Calculated properties

Crystal & System & Functional & Remark & Core-level Zr 3d5/2 binding-energy shift (relative to the substrate's own line) [eV] \\
\hline
bare m-ZrO$_2$($\bar{1}$11) surface & surface Zr atom (bonded to 6 O, and to Cl of the adsorbate; 1.1 Å below the adsorbate-free surface's top heavy atom; one of 2 alike) beside intact adsorbed AlCl3, surface coverage 0.75 nm⁻² & PBEsol ΔSCF on r2SCAN+rVV10 geometries & its lab check passed, but had no case like this; at best metastable, as a reacted form is lower; less sure for a transition metal in a compound & 0.12 \\